First-principles data

Formula; Space group; Functional; Remark; Calculated band gap [eV]
C₉H₅Cl₂NO; P2/c, monoclinic; HSE06; -; 3.04
K3Ho2YO6; C2/m; HSE06; 4f levels left out; 5.60
BaMnO₇P₂; P2₁/c, monoclinic; HSE06; -; 5.45
CoO₈P₂Sb; P-1, triclinic; r2SCAN+U; -; 2.19
AlTi₅Zn₄; P4/mmm, tetragonal; r2SCAN; -; 0.00
GeSY₂; R-3m, rhombohedral; HSE06; -; 0.00
AgAu4Bi; P6/mmm; r2SCAN; -; 0.00
BaNd₂O₅Pt; P4/mbm, tetragonal; GW (G0W0 from r2SCAN); 4f levels left out; 4.05